{"compound": "elementary step Ta(CH₃)₃Cl₂* → Ta(CH₃)₃Cl* + Cl* on Al₃Ta(110) (Al termination) with CH₃CH(CH₂)CH₃ pre-adsorbed at 3.6 per nm²", "system": "1.4 nm² surface supercell", "method": "r2SCAN+rVV10//rev-vdW-DF2", "remark": "the same calculation in rev-vdW-DF2 missed its lab check on clean surfaces' barriers; the barrier may be too high, as the path starts above the reactants' lowest state; the saddle has no imaginary mode on a rigid slab; the layer rearranges into a higher form than its reference, and a lower one may exist; it binds differently on the clean surface", "transition-state energy relative to that on the clean surface, both referenced to the gas phase [eV]": 0.73}
{"compound": "reaction Pt(CH3)2(CO)2* → Pt(CH3)(CO)2* + CH3* on Si-terminated PtSi(011) (axes b < a < c) precovered with 5.7 I per nm²", "system": "1.58 nm² surface supercell", "method": "rev-vdW-DF2", "remark": "this method missed its lab check on clean surfaces' barriers; the surface itself rearranges; the layer rearranges into a higher form than its reference, and a lower one may exist; it binds differently on the clean surface", "transition-state energy relative to that on the clean surface, both referenced to the gas phase [eV]": 2.35}
{"compound": "the reaction Ru(PhEt)(chd)* + O* → Ru(chd)* + cyclo[C(CH2CH3)CH(O)CHCHCHCH]* on Ru(10-15) precovered with 5.9 O per nm²", "system": "1.69 nm² cell, PhEt: ethylbenzene, chd: 1,3-cyclohexadiene", "method": "rev-vdW-DF2", "remark": "this method missed its lab check on clean surfaces' barriers; the layer rearranges into a higher form than its reference, and a lower one may exist; the search may have missed a lower arrangement of the layer; the clean surface's value is doubtful; the barrier may be too low, as DFT didn't follow the whole path; the clean surface was searched harder than the layer; only an estimate, as no saddle converged; the clean surface's cell may differ in width", "transition-state energy relative to that on the clean surface, both referenced to the gas phase [eV]": 1.86}
{"compound": "Ir(hfac)(CO)₂* → Ir(CF₃C(O)CC(CF₃)O)(CO)₂* + H* on Ir(211) + 2.2 B/nm²", "system": "1.82 nm² cell, hfac: hexafluoroacetylacetonate", "method": "RPBE//rev-vdW-DF2", "remark": "it binds differently on the clean surface", "transition-state energy relative to that on the clean surface, both referenced to the gas phase [eV]": 0.34}
{"compound": "surface reaction N₂H₄(ads) → 2 NH₂(ads) on Mo(321) with 2.4 preadsorbed Cp ligands per nm²", "system": "1.67 nm² surface supercell", "method": "r2SCAN+rVV10//rev-vdW-DF2", "remark": "the same calculation in rev-vdW-DF2 missed its lab check on clean surfaces' barriers; the layer has a lower arrangement that the search missed; the clean surface's cell may differ in width", "transition-state energy relative to that on the clean surface, both referenced to the gas phase [eV]": 0.66}
{"compound": "reaction SiH3N(CH3)2* → N(CH3)2* + SiH3* on Si-terminated CoSi2(111) precovered with 2.7 Me-amd per nm²", "system": "1.49 nm² cell, Me-amd: N,N'-dimethylacetamidinate", "method": "rev-vdW-DF2", "remark": "this method missed its lab check on clean surfaces' barriers; the layer has a lower arrangement that the search missed; the layer rearranges into a higher form than its reference, and a lower one may exist; only an estimate, as no saddle converged; it binds differently on the clean surface; the clean surface's cell may differ in width; the clean surface's value is doubtful", "transition-state energy relative to that on the clean surface, both referenced to the gas phase [eV]": 1.02}
{"compound": "the reaction Mo((CH3)3CN)2(N(CH3)2)2* → Mo((CH3)3CN)2(CH3NCH2)(N(CH3)2)* + H* on Si-terminated tetragonal MoSi2(112) precovered with 19.4 Mo per nm²", "system": "1.65 nm² cell", "method": "r2SCAN+rVV10//rev-vdW-DF2", "remark": "the same calculation in rev-vdW-DF2 missed its lab check on clean surfaces' barriers; the clean surface was searched harder than the layer; only an estimate, as no saddle converged", "transition-state energy relative to that on the clean surface, both referenced to the gas phase [eV]": -4.66}
{"compound": "reaction AlH(CH3)2* → AlH(CH3)* + CH3* on Al-terminated RuAl(100) precovered with 1.9 chd per nm²", "system": "1.61 nm² cell, chd: 1,3-cyclohexadiene", "method": "rev-vdW-DF2", "remark": "this method missed its lab check on clean surfaces' barriers; the clean surface's cell may differ in width", "transition-state energy relative to that on the clean surface, both referenced to the gas phase [eV]": 0.26}
{"compound": "CH_ads → C_ads + H_ads on Rh(211) (C precoverage = 5.6 nm⁻²)", "system": "1.07 nm² surface supercell", "method": "optB88-vdW//rev-vdW-DF2", "remark": "the same calculation in rev-vdW-DF2 missed its lab check on clean surfaces' barriers; the layer has a lower arrangement that the search missed; the surface itself rearranges; counts from the reactant's rearranged layer", "transition-state energy relative to that on the clean surface, both referenced to the gas phase [eV]": 0.52}
{"compound": "surface reaction SiCl₂_ad → SiCl_ad + Cl_ad on Si-terminated Mo₃Si(110) in the presence of 11.8 coadsorbed O per nm²", "system": "1.35 nm² surface supercell", "method": "optB88-vdW//rev-vdW-DF2", "remark": "the same calculation in rev-vdW-DF2 missed its lab check on clean surfaces' barriers; the layer has a lower arrangement that the search missed; the saddle has no imaginary mode on a rigid slab; the surface itself rearranges; the layer rearranges into a higher form than its reference, and a lower one may exist", "transition-state energy relative to that on the clean surface, both referenced to the gas phase [eV]": 0.50}
{"compound": "Al(CH₃)₂Cl* → Al(CH₃)₂* + Cl* step on Al/Ni-terminated NiAl(110) carrying 2.4 preadsorbed acetylacetonate (acac) ligands per nm²", "system": "1.64 nm² cell, acac: acetylacetonate", "method": "rev-vdW-DF2", "remark": "this method missed its lab check on clean surfaces' barriers; the saddle has no imaginary mode on a rigid slab; the clean surface's cell may differ in width", "transition-state energy relative to that on the clean surface, both referenced to the gas phase [eV]": -0.13}
{"compound": "surface step SiH₃CH₃(ads) → CH₃(ads) + SiH₃(ads) on Ni/Si-terminated NiSi(111) with a preadsorbed acac coverage of 1.9 nm⁻²", "system": "1.54 nm² cell, acac: acetylacetonate", "method": "rev-vdW-DF2", "remark": "this method missed its lab check on clean surfaces' barriers; the clean surface was searched harder than the layer; only an estimate, as no saddle converged; the clean surface's cell may differ in width; it binds differently on the clean surface", "transition-state energy relative to that on the clean surface, both referenced to the gas phase [eV]": 0.22}
{"compound": "the reaction Ti(N(CH3)2)3(Cp)* → Ti(N(CH3)2)2(Cp)* + N(CH3)2* on Si-terminated C54-TiSi2(111) precovered with 8.8 Cl per nm²", "system": "1.82 nm² cell", "method": "optB88-vdW//rev-vdW-DF2", "remark": "the same calculation in rev-vdW-DF2 missed its lab check on clean surfaces' barriers; the surface itself rearranges; counts from the reactant's rearranged layer; the top may be too high, as its layer is in a higher form than the reactant's; may include a further rebuilding of the surface; it binds differently on the clean surface", "transition-state energy relative to that on the clean surface, both referenced to the gas phase [eV]": 0.58}
{"compound": "reaction Ru(CO)4* → Ru(CO)3* + CO* on Ru/Si-terminated CsCl-type RuSi(110) precovered with 16.5 Ru per nm²", "system": "0.97 nm² surface supercell", "method": "optB88-vdW//rev-vdW-DF2", "remark": "the same calculation in rev-vdW-DF2 missed its lab check on clean surfaces' barriers; the program warned about an electronic state; the clean surface's value is doubtful; the top lies below the separated reactants or products", "transition-state energy relative to that on the clean surface, both referenced to the gas phase [eV]": -2.16}
{"compound": "AlH(CH₃)₂* → Al(CH₃)₂* + H* step on Al/Sc-terminated Al₃Sc(111) carrying 2.5 preadsorbed acetylacetonate (acac) ligands per nm²", "system": "2.03 nm² cell, acac: acetylacetonate", "method": "r2SCAN+rVV10//rev-vdW-DF2", "remark": "the same calculation in rev-vdW-DF2 missed its lab check on clean surfaces' barriers; the layer rearranges into a higher form than its reference, and a lower one may exist; the clean surface was searched harder than the layer; it binds differently on the clean surface; the clean surface's cell may differ in width", "transition-state energy relative to that on the clean surface, both referenced to the gas phase [eV]": 0.76}
{"compound": "the reaction SiH2I2* → SiHI2* + H* on Si-terminated NiSi2(111) precovered with 15.6 Si per nm²", "system": "1.15 nm² cell", "method": "rev-vdW-DF2", "remark": "this method missed its lab check on clean surfaces' barriers; a lower path, on which other bonds change too, may exist; only an estimate, as no saddle converged; it binds differently on the clean surface", "transition-state energy relative to that on the clean surface, both referenced to the gas phase [eV]": -0.09}